Simulation summary

At the LDA level, an indium atom occupying a tungsten lattice site (In_{W}) in MoPt2-type Pt2W (on 1 of 9 sublattice sites) shows a density of states within about 0.4 eV of the Fermi level of 0.531 states/eV per atom.
At the optPBE-vdW level, In5P3Sb2(100) (C2) (19.4 Å thin film) (remark: doubtful: it includes the strain energy of another functional's geometry) shows a surface energy of 0.67 J/m2.
According to r2SCAN, ZnRhRuTi(110) (F-43m) (6.4 Å thin film) has a work function of 4.61 eV.
At the r2SCAN level, a neutral cobalt vacancy (V_{Co}) (next to 8 Co, 2 Nb, 1 Ta and 1 W) in Co12W2NbTa (P3m1) (48-atom simulation cell) shows a spin polarisation near the Fermi level of -20.45 % and a largest spin moment on one atom of 1.015 μB.
According to HISS, a neutral zirconium-on-platinum antisite (Zr_{Pt}) in InPdPtZr (F-43m) (32-atom simulation cell) has a density of states within about 0.4 eV of the Fermi level of 0.463 states/eV per atom.
According to HSE06, the (010) surface of GaAlN2 (Pna21) (9.4 Å film) has an electron affinity of 2.83 eV.
At the PBEsol level, a gold atom occupying a silver lattice site (Au_{Ag}) in chalcopyrite silver gallium sulfide (on 1 of 8 sublattice sites) shows a calculated widest gap near the Fermi level of 0.785 eV and a calculated gap between filled and empty levels of 0.785 eV. Experiment gives undoped AgGaS2 (I-42d) a band gap of 2.62 eV (298 K).
According to PBEsol, Al4In3P2As5 (Cm) has a mean electron mass of 0.08 m_e.